DFT results

Compound & Space group & Case & experimental value & Method & Remark & Result \\
\hline
ordered InAs$_{0.5}$Sb$_{0.5}$ & P3m1 & neutral As-on-Sb antisite defect, 36-atom supercell, elemental reference states & - & GGA-PBEsol & doubtful & defect formation energy -0.29 eV \\
PbSnSeTe & R3m & Br dopant on a Te site, site fraction 1/7 & - & GGA-PBEsol & doubtful & substitution energy -0.65 eV \\
perovskite BaZrS3 & Pnma & (100) surface, 3.5 Å film & - & PET-OMAD-S (machine-learned potential) & - & surface energy 0.86 J m-2 \\
alpha-stannous oxide & P4/nmm & sheet, 2 layers thick & SnO (P4/nmm): electron affinity 3.8 eV (printed film about 4 nm thick, UPS) & rVV10 & - & CBM depth below vacuum 3.67 eV \\